Simulation summary

- Ag1 Cu1 Hf1 Zn1 (space group #216): DFT-r2SCAN interband imaginary permittivity ε″ at 3 eV 12, interband imaginary permittivity ε″ at 5 eV 13
- ordered LaPt2As0.5P1.5 (space group #115): DFT-r2SCAN interband imaginary permittivity ε″ at 0.5 eV 35, interband imaginary permittivity ε″ at 0.75 eV 41, interband imaginary permittivity ε″ at 1 eV 33, interband imaginary permittivity ε″ at 1.25 eV 21, interband imaginary permittivity ε″ at 1.5 eV 13, interband imaginary permittivity ε″ at 2 eV 13
- Mo4 V2 W3 (space group #164): DFT-r2SCAN interband imaginary permittivity ε″ at 3 eV 21, interband imaginary permittivity ε″ at 5 eV 22
- Os3 W1 (space group #194): DFT-r2SCAN interband imaginary permittivity ε″ at 3 eV 29, interband imaginary permittivity ε″ at 5 eV 21
- Ni5 Pt4 Ru1 (space group #123): DFT-r2SCAN interband imaginary permittivity ε″ at 3 eV 13, interband imaginary permittivity ε″ at 5 eV 4.9
- Ag1 Ga3 Ge2 Y3 (space group #189): DFT-r2SCAN interband imaginary permittivity ε″ at 0.5 eV 42, interband imaginary permittivity ε″ at 0.75 eV 55, interband imaginary permittivity ε″ at 1 eV 36, interband imaginary permittivity ε″ at 1.25 eV 32, interband imaginary permittivity ε″ at 1.5 eV 29, interband imaginary permittivity ε″ at 2 eV 23
- S2 Sn1 Ta1 (space group #187): DFT-r2SCAN interband imaginary permittivity ε″ at 3 eV 8.6, interband imaginary permittivity ε″ at 5 eV 9.1
- ordered Ba0.5Sr0.5MgGe (space group #99): DFT-r2SCAN interband imaginary permittivity ε″ at 3 eV 14, interband imaginary permittivity ε″ at 5 eV 5.0
- Fe6 Si5 Ti1 (space group #71): DFT-r2SCAN interband imaginary permittivity ε″ at 3 eV 24, interband imaginary permittivity ε″ at 5 eV 9.1
- Pd1 Pt2 Sc3 (space group #123): DFT-r2SCAN interband imaginary permittivity ε″ at 3 eV 3.0, interband imaginary permittivity ε″ at 5 eV 18
- BiSn5Se6 (space group C2/m): r2SCAN+rVV10 interband imaginary permittivity ε″ at 0.5 eV 29, interband imaginary permittivity ε″ at 0.75 eV 24, interband imaginary permittivity ε″ at 1 eV 24, interband imaginary permittivity ε″ at 1.25 eV 23, interband imaginary permittivity ε″ at 1.5 eV 27, interband imaginary permittivity ε″ at 2 eV 43
- Re3Pd (space group P63/mmc): DFT-r2SCAN interband imaginary permittivity ε″ at 0.5 eV 33, interband imaginary permittivity ε″ at 0.75 eV 55, interband imaginary permittivity ε″ at 1 eV 51, interband imaginary permittivity ε″ at 1.25 eV 31, interband imaginary permittivity ε″ at 1.5 eV 31, interband imaginary permittivity ε″ at 2 eV 36
- Mg3 Pt1 Si2 Y3 (space group #189): DFT-r2SCAN interband imaginary permittivity ε″ at 0.5 eV 27, interband imaginary permittivity ε″ at 0.75 eV 28, interband imaginary permittivity ε″ at 1 eV 28, interband imaginary permittivity ε″ at 1.25 eV 18, interband imaginary permittivity ε″ at 1.5 eV 19, interband imaginary permittivity ε″ at 2 eV 19
- ordered Hf0.5Ti0.5CuSi2 (space group #99): DFT-r2SCAN interband imaginary permittivity ε″ at 3 eV 17, interband imaginary permittivity ε″ at 5 eV 13
- Al3 Ca3 Ge2 Pt1 (space group #189): DFT-r2SCAN interband imaginary permittivity ε″ at 0.5 eV 9.7, interband imaginary permittivity ε″ at 0.75 eV 7.3, interband imaginary permittivity ε″ at 1 eV 7.7, interband imaginary permittivity ε″ at 1.25 eV 16, interband imaginary permittivity ε″ at 1.5 eV 27, interband imaginary permittivity ε″ at 2 eV 19
- Ag9 Sr2 Zn6 (space group #191): DFT-r2SCAN interband imaginary permittivity ε″ at 3 eV 5.4, interband imaginary permittivity ε″ at 5 eV 4.2
- Sc3NbN4 (space group Cmmm): DFT-r2SCAN interband imaginary permittivity ε″ at 0.5 eV 9.8, interband imaginary permittivity ε″ at 0.75 eV 2.0, interband imaginary permittivity ε″ at 1 eV 1.3, interband imaginary permittivity ε″ at 1.25 eV 3.9, interband imaginary permittivity ε″ at 1.5 eV 11, interband imaginary permittivity ε″ at 2 eV 2.7
- SrAg3O4 (space group Pm-3n): DFT-r2SCAN interband imaginary permittivity ε″ at 0.5 eV 51, interband imaginary permittivity ε″ at 0.75 eV 8.2, interband imaginary permittivity ε″ at 1 eV 11, interband imaginary permittivity ε″ at 1.25 eV 6.0, interband imaginary permittivity ε″ at 1.5 eV 1.3, interband imaginary permittivity ε″ at 2 eV 3.3
- Ga1 Pd14 Sc1 (space group #123): DFT-r2SCAN interband imaginary permittivity ε″ at 0.5 eV 93, interband imaginary permittivity ε″ at 0.75 eV 66, interband imaginary permittivity ε″ at 1 eV 46, interband imaginary permittivity ε″ at 1.25 eV 36, interband imaginary permittivity ε″ at 1.5 eV 28, interband imaginary permittivity ε″ at 2 eV 19
- La2 Pt2 Sn1 (space group #127): DFT-r2SCAN interband imaginary permittivity ε″ at 3 eV 14, interband imaginary permittivity ε″ at 5 eV 7.7
- Ba6AuZn5 (space group Cmmm): DFT-r2SCAN interband imaginary permittivity ε″ at 0.5 eV 38, interband imaginary permittivity ε″ at 0.75 eV 21, interband imaginary permittivity ε″ at 1 eV 21, interband imaginary permittivity ε″ at 1.25 eV 18, interband imaginary permittivity ε″ at 1.5 eV 11, interband imaginary permittivity ε″ at 2 eV 11
- Ba2Au15In2 (space group R-3m): DFT-r2SCAN interband imaginary permittivity ε″ at 3 eV 8.8, interband imaginary permittivity ε″ at 5 eV 5.0
- Pd2Pt3Au (space group C2/m): DFT-r2SCAN interband imaginary permittivity ε″ at 3 eV 10, interband imaginary permittivity ε″ at 5 eV 4.5
- Au11 Sn1 Sr1 (space group #12): DFT-r2SCAN interband imaginary permittivity ε″ at 0.5 eV 104, interband imaginary permittivity ε″ at 0.75 eV 74, interband imaginary permittivity ε″ at 1 eV 49, interband imaginary permittivity ε″ at 1.25 eV 33, interband imaginary permittivity ε″ at 1.5 eV 22, interband imaginary permittivity ε″ at 2 eV 13